Computed values

According to HSE06, the tetragonal Fe3Pt2Pd (101) surface in P4/mmm, No. 123 (10.4 Å thick) (remark: doubtful: it includes the strain energy of another functional's geometry) has a surface energy σ of 1.92 J m⁻².
At the r2SCAN level, the monoclinic CsMgInAs2 (010) surface in C2/m, No. 12 (8.8 Å thick) shows a surface energy σ of 0.48 J m⁻².
According to r2SCAN, the monoclinic CdHg2Zn2Te5 (100) surface in C2, No. 5 (5.0 Å thick) has a surface energy σ of 0.30 J m⁻².
According to PET-OMat-S (machine-learned potential), the (010) surface of In2Ga2N3As in Cm (6.8 Å film) has a surface energy σ of 0.51 J m⁻².
According to PBEsol, the tetragonal NaAcPb2S4 (100) surface in I4/mmm, No. 139 (5.9 Å thick) has a surface energy σ of 0.29 J m⁻².
According to PBEsol, the tetragonal Ag2Cu3 (110) surface in P4/nmm, No. 129 (8.1 Å thick) has a surface energy σ of 1.40 J m⁻².
According to rev-vdW-DF2, the rhombohedral BaPdAgZn (11-20) surface in R3m, No. 160 (9.0 Å thick) (remark: doubtful: it includes the strain energy of another functional's geometry) has a surface energy σ of 0.80 J m⁻².
According to HSE12s, the monoclinic PdAg4Sn (010) surface in C2/m, No. 12 (8.5 Å thick) (remark: doubtful: it includes the strain energy of another functional's geometry) has a surface energy σ of 0.82 J m⁻².
According to PET-OMat-S (machine-learned potential), the pyrite PdSe2 (010) surface (9.0 Å thick) has a surface energy σ of 0.21 J m⁻².
At the mBEEF level, the tetragonal TiTaMo2 (110) surface in P4mm, No. 99 (8.9 Å thick) (remark: doubtful: it includes the strain energy of another functional's geometry) shows a surface energy σ of 2.46 J m⁻².
At the r2SCAN level, the orthorhombic Cu3Ge (100) surface (4.2 Å thick) shows a surface energy σ of 1.07 J m⁻².
According to PET-OMat-S (machine-learned potential), the (11-20) surface of Ge5SSe3Te in R3m (5.9 Å film) has a surface energy σ of 0.33 J m⁻².
According to r2SCAN+SOC, the hexagonal SrAgIn (10-10) surface in P-62m, No. 189 (6.7 Å thick) (remark: doubtful: it includes the strain energy of another functional's geometry) has a surface energy σ of 0.72 J m⁻².
At the r2SCAN+rVV10 level, the tetragonal In2AlAsSb2 (100) surface in I-4m2, No. 119 (6.6 Å thick) shows a surface energy σ of 0.68 J m⁻².
At the r2SCAN+D4 level, the (110) surface of PaO2 in Fm-3m (9.5 Å film) shows a surface energy σ of 1.71 J m⁻².
At the HSEsol level, the (010) surface of K2AuAgO4 in Amm2 (8.6 Å film) (remark: doubtful: it includes the strain energy of another functional's geometry) shows a surface energy σ of 0.20 J m⁻².
According to HSE12s+SOC, the (11-20) surface of NbCu2 in P6/mmm (6.4 Å film) (remark: doubtful: it includes the strain energy of another functional's geometry) has a surface energy σ of 2.10 J m⁻².
At the SevenNet-l3i5 (machine-learned potential) level, the monoclinic CaMnF6 (010) surface in C2/m, No. 12 (8.6 Å thick) shows a surface energy σ of 0.60 J m⁻².
According to r2SCAN, the monoclinic CsInBr2 (001) surface in C2/c, No. 15 (13.3 Å thick) (remark: doubtful: it includes the strain energy of another functional's geometry) has a surface energy σ of 0.06 J m⁻².
At the PET-MAD-S 1.6 (machine-learned potential) level, the (110) surface of NaTaN2 in I-42d (3.8 Å film) shows a surface energy σ of 1.92 J m⁻².
At the r2SCAN level, the tetragonal HfTa4Nb5 (101) surface in P4/mmm, No. 123 (12.9 Å thick) shows a surface energy σ of 2.39 J m⁻².
At the PBEsol level, the tetragonal GaGe2Sb (110) surface in I-42d, No. 122 (8.4 Å thick) shows a surface energy σ of 0.77 J m⁻².
At the PBEsol level, the monoclinic ScPdIn2 (110) surface in C2/m, No. 12 (9.0 Å thick) shows a surface energy σ of 1.13 J m⁻².
At the PBEsol level, the hexagonal NiCu (10-10) surface in P63/mmc, No. 194 (8.6 Å thick) shows a surface energy σ of 2.09 J m⁻².
According to LDA, the cubic MgZrPdCu (110) surface in F-43m, No. 216 (6.8 Å thick) (remark: doubtful: it includes the strain energy of another functional's geometry) has a surface energy σ of 1.59 J m⁻².
At the HISS level, the tetragonal Lu2Au2In (100) surface in P4/mbm, No. 127 (7.7 Å thick) (remark: doubtful: it includes the strain energy of another functional's geometry) shows a surface energy σ of 1.41 J m⁻².
According to r2SCAN, the tetragonal Sc8InS4 (101) surface in I4/m, No. 87 (6.9 Å thick) has a surface energy σ of 1.30 J m⁻².
At the PBEsol+D4 level, the tetragonal CaAl4 (100) surface in I4/mmm, No. 139 (4.3 Å thick) shows a surface energy σ of 1.09 J m⁻².
At the PET-OMat-S (machine-learned potential) level, the (010) surface of AgCdInS3 in Cm (4.1 Å film) shows a surface energy σ of 0.25 J m⁻².
At the MACE-MPA-0 (machine-learned potential) level, the tetragonal Ta5Mo4Co (110) surface in P4/mmm, No. 123 (9.0 Å thick) shows a surface energy σ of 2.61 J m⁻².
At the MACE-MPA-0 (machine-learned potential) level, the orthorhombic AgInSe2 (010) surface (12.8 Å thick) shows a surface energy σ of 0.26 J m⁻².
At the rVV10 level, the tetragonal Hf3Cu (110) surface in P4/mmm, No. 123 (11.0 Å thick) (remark: doubtful: it includes the strain energy of another functional's geometry) shows a surface energy σ of 1.97 J m⁻².